Calculations on Cu–0.15% In with a grain size of 100 nm and Σ5(310) grain boundaries with PBE with saddles yield a GB self-diffusion activation energy (solute-covered boundary) of 1.07 eV, a solute concentration within the grains of 0.035 at%, an E_segr of -0.846 eV and a log10 lifetime (h) of 4.22.

With PBE, we obtain for Cu–0.23% Zr with a grain size of 60 nm and Σ5(310) grain boundaries a GB self-diffusion activation energy (solute-covered boundary) of 1.36 eV and an E_segr of -1.80 eV.

Calculations on Cu with 0.3% Ag, 40 nm grains and Σ5(310) boundaries with PBE with saddles yield a GB self-diffusion activation energy (solute-covered boundary) of 1.18 eV, a solute concentration within the grains of 0.021 at%, an E_segr of -0.693 eV and a log10 lifetime (h) of 4.70.

With PBE saddle and defect formation energies, we obtain for Al–0.15% Ca with a grain size of 200 nm and Σ5(310) grain boundaries a GB self-diffusion activation energy (solute-covered boundary) of 0.984 eV.

Calculations on Cu–0.165% Zr with a grain size of 75 nm and Σ5(310) grain boundaries with PBE yield a GB self-diffusion activation energy (solute-covered boundary) of 1.36 eV and an E_segr of -1.80 eV.

With PBE with saddles, we obtain for Cu–0.15% Hf with a grain size of 60 nm and Σ5(100) twist grain boundaries a GB self-diffusion activation energy (solute-covered boundary) of 1.29 eV, a solute concentration within the grains of 0.029 at%, an E_segr of -0.793 eV and a log10 lifetime (h) of 2.99.